B2Ir3 (space group Fdd2); r²SCAN; magnetization M 0.00 Bohr magnetons per atom
NaYW2O8 (space group C2/m); r²SCAN; magnetization M 0.00 Bohr magnetons per atom
HgTe5Zn4 (space group R3m); HSE06+D3; magnetization M 0.00 Bohr magnetons per atom
Mg18Zn8TiO27 (space group R-3m); r²SCAN (remark: the magnetic order is undecided); magnetization M 0.03 Bohr magnetons per atom
Ga2O6Sr3 (space group R-3); r²SCAN; magnetization M 0.00 Bohr magnetons per atom
SeTeTi (space group P2_1/m); r2SCAN+D4; magnetization M 0.00 Bohr magnetons per atom
Ga2PdZr (space group Cmcm); r²SCAN; magnetization M 0.00 Bohr magnetons per atom
K2Pd3Se4 (space group Fddd); r2SCAN+rVV10; magnetization M 0.00 Bohr magnetons per atom
Cs4O4Ru (space group C2/m); r²SCAN (remark: the magnetic order is undecided); magnetization M 0.00 Bohr magnetons per atom
Hg8Zn3MnSe12 (space group P1); r2SCAN+rVV10; magnetization M 0.00 Bohr magnetons per atom
Zn35MoO36 (space group P3m1); r2SCANh (remark: the magnetic order is undecided); magnetization M 0.03 Bohr magnetons per atom
Ba4RuO6 (space group R-3c); r²SCAN; magnetization M 0.00 Bohr magnetons per atom
beta-lithium orthovanadate; r2SCAN+rVV10; magnetization M 0.00 Bohr magnetons per atom
Ga16Pb7Se16SnTe16 (space group C2); HSEsol; magnetization M 0.00 Bohr magnetons per atom
Sc2Ti2O7 (space group C2/m); r2SCAN+U; magnetization M 0.00 Bohr magnetons per atom
SrSiO3 (space group P-1); HSE; magnetization M 0.00 Bohr magnetons per atom